DFT results

rhombohedral InGaN2 (space group R3m, no. 160), +1% uniaxial strain along [0001] | DFT-PBEsol | a-axis lattice constant 3.339 Å | unit-cell edge length c 16.69 Å | D_calc 6.571 g/cm³ | mean nearest-neighbour distance 1.997 Å | d_min(N–first shell) 1.930 Å | longest N bond length in the first coordination shell 2.173 Å